Calculated properties

| compound | system | theory | remark | vacancy binding energy, Eb, with a neighbouring Hf vacancy (positive if attractive) [eV] | Em (hop into adjacent Hf vacancy) [eV] | Ea(vacancy hop) − Ea(Hf self-hop), from barrier difference minus vacancy binding [eV] |
|---|---|---|---|---|---|---|
| Y_Hf in a-Hf41Si11N48 | mean over sites | PBEsol on r2SCAN geometries | not checked against measurements; a learned potential made the glass; sites were chosen for an easy hop of the host's atom | 0.22 | 1.33 | -0.66 |